{"compound": "Co4Ni", "space_group": "Immm, orthorhombic", "method": "GGA-PBEsol", "magnetic moment [μB per atom]": 1.41}
{"compound": "MnAuAg", "space_group": "I4mm, tetragonal", "method": "r2SCAN+rVV10", "magnetic moment [μB per atom]": 1.39}